Computed values

Task: estimate the optB88-vdW result for PbSnGe₂Se₄ [P4/mmm].
Answer: Hill shear modulus 31.82 GPa, VRH-averaged elastic modulus E 79.16 GPa, highest zone-center phonon frequency of the computed cell 131.3 cm-1, isotropic Poisson ratio (VRH) 0.244, polycrystalline longitudinal sound velocity 3.934 km/s and speed of sound (shear waves, polycrystal) 2.290 km/s

Task: estimate the PBE result for ordered Cd₀.₄Zn₀.₆S₀.₆Te₀.₄ [R3m] (remark: doubtful).
Answer: Hill shear modulus 16.07 GPa, VRH-averaged elastic modulus E 43.42 GPa, stiffness matrix element C11 65.89 GPa, stiffness matrix element C12 43.69 GPa, stiffness matrix element C13 31.14 GPa and stiffness matrix element C33 96.35 GPa

Q: What does PET-MAD-S 1.6 (machine-learned potential) give for ZnO [F-43m]?
A: The Hill shear modulus is 39.55 GPa, the VRH-averaged elastic modulus E is 108.9 GPa, the stiffness matrix element C11 is 170.9 GPa, the stiffness matrix element C12 is 135.6 GPa and the stiffness matrix element C44 is 67.17 GPa.
When ZnO (wurtzite, P63mc) is measured, the shear modulus is 45 GPa and the Young's modulus is 124 GPa.

Q: What does PET-OMAD-S (machine-learned potential) give for ordered In₀.₄Ga₀.₂Al₀.₄P [Cm]?
A: The Hill shear modulus is 36.25 GPa and the VRH-averaged elastic modulus E is 93.55 GPa.

Task: estimate the CHGNet 0.3.0 (machine-learned potential) result for Ti3Ni3O8 [R-3m].
Answer: Hill shear modulus 24.38 GPa, VRH-averaged elastic modulus E 69.13 GPa, stiffness matrix element C11 186.8 GPa, stiffness matrix element C12 114.2 GPa, stiffness matrix element C13 116.4 GPa and stiffness matrix element C33 191.3 GPa

Task: estimate the SevenNet-0 (machine-learned potential) result for TiSiN2O [Cm].
Answer: Hill shear modulus 58.31 GPa, VRH-averaged elastic modulus E 150.8 GPa, highest zone-center phonon frequency of the computed cell 997.1 cm-1, isotropic Poisson ratio (VRH) 0.293, polycrystalline longitudinal sound velocity 8.189 km/s and speed of sound (shear waves, polycrystal) 4.431 km/s

Task: estimate the PET-OMat-S (machine-learned potential) result for Mg2La12InPb [P1].
Answer: Hill shear modulus 13.75 GPa, VRH-averaged elastic modulus E 35.96 GPa, highest zone-center phonon frequency of the computed cell 187.1 cm-1 and mixing enthalpy with respect to Cm MgLa₆In and Cm MgLa₆Pb -0.398 meV atom⁻¹

Q: What does PET-MAD-S 1.6 (machine-learned potential) give for PdPtSi₂ [Pmc2₁]?
A: The Hill shear modulus is 68.26 GPa and the VRH-averaged elastic modulus E is 179.3 GPa.

Task: estimate the MACE-MPA-0+D3(BJ) (machine-learned potential) result for InGa2Al2Sb5 [R3m].
Answer: Hill shear modulus 23.07 GPa, VRH-averaged elastic modulus E 60.50 GPa, stiffness matrix element C11 90.66 GPa, stiffness matrix element C12 37.45 GPa, stiffness matrix element C13 31.22 GPa and stiffness matrix element C33 99.71 GPa

Task: estimate the MACE-MPA-0 (machine-learned potential) result for NbTa₂N₃ [P6̄].
Answer: Hill shear modulus 99.35 GPa, VRH-averaged elastic modulus E 273.0 GPa, stiffness matrix element C11 485.4 GPa, stiffness matrix element C12 319.2 GPa, stiffness matrix element C13 266.2 GPa and stiffness matrix element C33 581.4 GPa

Q: What does PET-OMat-S (machine-learned potential) give for MoNb₃Ta₄C₆ [Pm]?
A: The Hill shear modulus is 118.7 GPa, the VRH-averaged elastic modulus E is 309.6 GPa, the highest zone-center phonon frequency of the computed cell is 680.3 cm-1 and the mixing enthalpy with respect to R3m Ta₂Nb₂C₃ and R3m Ta₂Mo₂C₃ is -32.39 meV atom⁻¹.

Q: What does PET-OMat-S (machine-learned potential) give for cubic diamond (C)?
A: The Hill shear modulus is 493.2 GPa, the VRH-averaged elastic modulus E is 1066 GPa, the stiffness matrix element C11 is 1000 GPa, the stiffness matrix element C12 is 136.3 GPa, the stiffness matrix element C44 is 538.9 GPa and the isotropic Poisson ratio (VRH) is 0.081.
As measured, it has a shear modulus of 535 GPa (diamond, Voigt-Reuss-Hill average), a Young's modulus of 1200 GPa (diamond, 298 K), a C11 of 1076 GPa (diamond, 300 K), a C12 of 125 GPa (cubic, single crystal), a C44 of 577.4 GPa (diamond, single crystal, Brillouin scattering) and a Poisson's ratio of 0.07 (diamond, indenter).

Task: estimate the PET-OMat-S (machine-learned potential) result for ordered Cd₀.₂Mg₀.₄Zn₀.₄Te [Pm].
Answer: Hill shear modulus 15.56 GPa, VRH-averaged elastic modulus E 40.92 GPa, highest zone-center phonon frequency of the computed cell 263.8 cm-1, mixing enthalpy with respect to Cm CdZn₄Te₅ and Cm CdMg₄Te₅ 8.576 meV atom⁻¹, isotropic Poisson ratio (VRH) 0.315 and polycrystalline longitudinal sound velocity 3.503 km/s

Q: What does MACE-MPA-0 (machine-learned potential) give for CdMgZn4O6 [R3]?
A: The Hill shear modulus is 33.74 GPa, the VRH-averaged elastic modulus E is 92.13 GPa, the stiffness matrix element C11 is 162.0 GPa, the stiffness matrix element C12 is 96.07 GPa, the stiffness matrix element C13 is 84.45 GPa and the stiffness matrix element C33 is 170.5 GPa.

Q: What does Stillinger-Weber (force field) give for ordered Zn₀.₂₅Cd₀.₇₅Te₀.₂₅Se₀.₇₅ [R3m]?
A: The Hill shear modulus is 28.77 GPa, the VRH-averaged elastic modulus E is 73.54 GPa, the highest zone-center phonon frequency of the computed cell is 290.7 cm-1 and the mixing enthalpy with respect to P4̄3m ZnCd₃Te₄ and P4̄3m ZnCd₃Se₄ is 13.14 meV atom⁻¹.

Q: What does SevenNet-l3i5 (machine-learned potential) give for zircon-type YAsO₄ [I4₁/amd]?
A: The Hill shear modulus is 52.24 GPa, the VRH-averaged elastic modulus E is 137.4 GPa, the stiffness matrix element C11 is 213.0 GPa, the stiffness matrix element C12 is 39.97 GPa, the stiffness matrix element C13 is 86.26 GPa and the stiffness matrix element C33 is 296.2 GPa.

Q: What does PET-MAD-S 1.6 (machine-learned potential) give for Ga₅AlNP₂As₃ [Cm]?
A: The Hill shear modulus is 50.18 GPa, the VRH-averaged elastic modulus E is 124.8 GPa, the highest zone-center phonon frequency of the computed cell is 480.6 cm-1, the mixing enthalpy with respect to Cm Ga₆NP₂As₃ and Cm Al₆NP₂As₃ is -24.42 meV atom⁻¹, the isotropic Poisson ratio (VRH) is 0.244 and the H_V (empirical estimate) is 7.578 GPa.

Q: What does PET-MAD-S 1.6 (machine-learned potential) give for MoNbCN [P6₃mc]?
A: The Hill shear modulus is 175.4 GPa, the VRH-averaged elastic modulus E is 433.2 GPa, the stiffness matrix element C11 is 474.5 GPa, the stiffness matrix element C12 is 161.1 GPa, the stiffness matrix element C13 is 154.2 GPa and the stiffness matrix element C33 is 567.9 GPa.

Task: estimate the PET-MAD-S 1.6+D3(BJ) (machine-learned potential) result for As₂SeS₂ [Cm].
Answer: Hill shear modulus 17.78 GPa, VRH-averaged elastic modulus E 42.33 GPa, highest zone-center phonon frequency of the computed cell 343.9 cm-1, mixing enthalpy with respect to C2/m As₂Se₃ and C2/m As₂S₃ 10.54 meV atom⁻¹ and isotropic Poisson ratio (VRH) 0.191

Q: What does PET-OMat-S (machine-learned potential) give for Pt₂NiCoHf₂Si₄ [Cm]?
A: The Hill shear modulus is 69.55 GPa, the VRH-averaged elastic modulus E is 185.0 GPa, the highest zone-center phonon frequency of the computed cell is 535.9 cm-1 and the mixing enthalpy with respect to Cm Hf₂CoNi₃Si₄ and Cm Hf₂CoPt₃Si₄ is -13.24 meV atom⁻¹.

Task: estimate the r2SCAN result for TaScO₄ [Pc].
Answer: Hill shear modulus 96.12 GPa and VRH-averaged elastic modulus E 242.4 GPa

Task: estimate the MACE-MPA-0 (machine-learned potential) result for ordered K₀.₅Na₀.₅Li₃PbO₄ [P1].
Answer: Hill shear modulus 28.85 GPa, VRH-averaged elastic modulus E 74.56 GPa, highest zone-center phonon frequency of the computed cell 599.9 cm-1, isotropic Poisson ratio (VRH) 0.292, polycrystalline longitudinal sound velocity 4.556 km/s and speed of sound (shear waves, polycrystal) 2.468 km/s

Task: estimate the MACE-MPA-0 (machine-learned potential) result for Ba4Zr2SnPbO12 [I4/mmm].
Answer: Hill shear modulus 73.60 GPa, VRH-averaged elastic modulus E 186.0 GPa, highest zone-center phonon frequency of the computed cell 722.1 cm-1, mixing enthalpy with respect to P4/mmm Ba₂ZrSnO₆ and P4/mmm Ba₂ZrPbO₆ -0.621 meV atom⁻¹, isotropic Poisson ratio (VRH) 0.263 and polycrystalline longitudinal sound velocity 5.846 km/s

Task: estimate the rVV10 result for BiAsSb2S6 [Cm].
Answer: Hill shear modulus 9.60 GPa, VRH-averaged elastic modulus E 25.49 GPa, highest zone-center phonon frequency of the computed cell 311.2 cm-1, mixing enthalpy with respect to C2/m BiSbS₃ and C2/m AsSbS₃ 5.187 meV atom⁻¹ and isotropic Poisson ratio (VRH) 0.328

Task: estimate the r²SCAN+rVV10 result for PtNi₃Y₄Sb₄ [P4̄3m].
Answer: Hill shear modulus 59.90 GPa, VRH-averaged elastic modulus E 150.6 GPa, highest zone-center phonon frequency of the computed cell 220.9 cm-1, mixing enthalpy with respect to F4̄3m YNiSb and F4̄3m YPtSb 10.48 meV atom⁻¹, isotropic Poisson ratio (VRH) 0.257 and polycrystalline longitudinal sound velocity 4.854 km/s

Q: What does PET-MAD-S 1.6+D3(BJ) (machine-learned potential) give for Sb2STe2 [C2/m]?
A: The Hill shear modulus is 17.29 GPa and the VRH-averaged elastic modulus E is 43.27 GPa.

Q: What does PET-OMat-S (machine-learned potential) give for In2PAs [R-3m]?
A: The Hill shear modulus is 27.82 GPa, the VRH-averaged elastic modulus E is 72.23 GPa, the stiffness matrix element C11 is 96.58 GPa, the stiffness matrix element C12 is 37.56 GPa, the stiffness matrix element C13 is 45.17 GPa and the stiffness matrix element C33 is 87.62 GPa.

Task: estimate the PET-MAD-S 1.6+D3(BJ) (machine-learned potential) result for KCsGeF₆ [P3m1].
Answer: Hill shear modulus 12.75 GPa, VRH-averaged elastic modulus E 31.04 GPa, highest zone-center phonon frequency of the computed cell 595.2 cm-1, isotropic Poisson ratio (VRH) 0.217, polycrystalline longitudinal sound velocity 2.949 km/s and speed of sound (shear waves, polycrystal) 1.773 km/s

Q: What does CHGNet 0.3.0 (machine-learned potential) give for Cs2KScV2O8 [P3m1]?
A: The Hill shear modulus is 19.09 GPa, the VRH-averaged elastic modulus E is 50.30 GPa, the highest zone-center phonon frequency of the computed cell is 921.5 cm-1, the mixing enthalpy with respect to P3̄m1 Cs₃ScV₂O₈ and P3̄m1 K₃ScV₂O₈ is -3.204 meV atom⁻¹, the isotropic Poisson ratio (VRH) is 0.318 and the polycrystalline longitudinal sound velocity is 4.327 km/s.

Task: estimate the EAM (force field) result for Co3Ag [Pm-3m].
Answer: Hill shear modulus 52.99 GPa, VRH-averaged elastic modulus E 143.2 GPa, highest zone-center phonon frequency of the computed cell 260.9 cm-1, ΔH_mix from the Fm3̄m end members Ag and Co 176.7 meV atom⁻¹, isotropic Poisson ratio (VRH) 0.351 and polycrystalline longitudinal sound velocity 5.014 km/s

Q: What does MACE-MPA-0 (machine-learned potential) give for Ti3CoNi2GeSi2 [Pm]?
A: The Hill shear modulus is 79.26 GPa, the VRH-averaged elastic modulus E is 206.6 GPa, the highest zone-center phonon frequency of the computed cell is 401.0 cm-1 and the mixing enthalpy with respect to P6̄ Ti₃Co₃GeSi₂ and P6̄ Ti₃Ni₃GeSi₂ is -3.567 meV atom⁻¹.

Q: What does SevenNet-l3i5 (machine-learned potential) give for ordered Mg₀.₂₅Zn₀.₂₅Hg₀.₅Te [I4̄]?
A: The Hill shear modulus is 13.79 GPa, the VRH-averaged elastic modulus E is 36.73 GPa, the highest zone-center phonon frequency of the computed cell is 233.6 cm-1 and the mixing enthalpy with respect to I4̄2m MgZn₃Te₄ and I4̄2m MgHg₃Te₄ is 3.645 meV atom⁻¹.